DFT results

## HfSSe in P3m1, -3.6% biaxial strain in the (0001) plane, other dimensions held
MACE-MPA-0+D3(BJ) (machine-learned potential) results
energy relative to the unstrained structure: 30.97 meV/atom
mean in-plane stress σ∥ (positive = tensile): -6.578 GPa

## MgZn2-type ScOs2, +1.5% uniaxial strain along [1-100], other dimensions held
PET-OMat-S (machine-learned potential) results
energy relative to the unstrained structure: 3.581 meV/atom
uniaxial tensile stress (negative in compression): 4.447 GPa

## ordered GeTe0.5Se0.5 in R3m, -3% biaxial strain in the (0001) plane, other dimensions held
PBEsol results
energy relative to the unstrained structure: 20.30 meV/atom
mean in-plane stress σ∥ (positive = tensile): -4.648 GPa

## SnGeO2 in P4/nmm, +2% uniaxial strain along [110]
optB88-vdW results
energy relative to the unstrained structure: 3.656 meV/atom
uniaxial tensile stress (negative in compression): 3.286 GPa